compound, theory, remark, "spread (standard deviation) across sites of the occupied Kohn–Sham defect state for a hydroxyl next to two trapped electrons, charge state -1 [eV]"
"hydrogen interstitial defect in a-In-Ti-O, In/Ti = 5/1", r²SCAN, "a learned potential made the glass; not checked against measurements; leaves out levels buried in the valence band; some of its traps are shallow in r2SCAN, and may ionise in a larger cell", 0.30